Computed values

Within ωB97M-V/SMD//B3LYP-D4, the intermediate in the aqueous cleavage of the Si-C bond of Si(OH)3-CH2OH (a cluster model of a low-k film, as made or after a plasma) by OH⁻ (3 further explicit waters, etchant at 1 mol/L, associative path; at this point: adduct) is found to have a WBI of the Si–C bond to the leaving group of 0.71, an IAO net charge q(Si) of the central atom of 1.76 e and an IAO atomic charge on the departing C atom of -0.49 e.

Within r2SCAN, an As-vacancy complex in diamond (carbon) (at the lowest point of the migration energy curve) (remark: depends on the cell's size; a rival form or path lies close; this method missed its lab check) is found to have a relaxation volume in charge state -1 with the Fermi level at the valence band maximum of 5.1 Å^3 and a relaxation volume for q = -1, E_F at the CBM of 4.3 Å^3.